Computed values

At the r2SCAN+rVV10 level, GaEt3 adsorbed on bare TiN(111), ending in Ti (non-dissociative adsorption, θ = 1.08 nm⁻²) (remark: the slab's magnetism is unchecked; the slab's magnetism is probably much exaggerated; at best metastable, as a reacted form is lower in r2SCAN+rVV10) shows a shortest interfacial Ga-Ti bond, adsorbate Ga to substrate Ti of 2.69 Å, a shortest interfacial C-Ti bond, adsorbate C to substrate Ti of 2.63 Å, a shortest interfacial H-Ti bond, adsorbate H to substrate Ti of 2.08 Å, a largest Ga-C bond length change upon adsorption of 0.058 Å and a largest C-H bond length change upon adsorption of 0.038 Å.